{"formula": "bare Mo(110)", "case": "surface Mo atom (bonded to H and 10 Mo; level with the adsorbate-free surface's top heavy atom; one of 2 alike) beside the adsorbed product of the step NMe2* → MeN=CH2* + H* (earlier: NMe2 is adsorbed alone), coverage 0.89 per nm²", "xc": "RPBE ΔSCF on r2SCAN+rVV10 geometries", "remark": "its lab check passed, but had no case like this; the product may have lower forms", "Fermi-referenced Mo 3d5/2 XPS binding energy calibrated to a single measured peak [eV]": 227.73, "Mo 3d5/2 CLS relative to the substrate component [eV]": -0.17}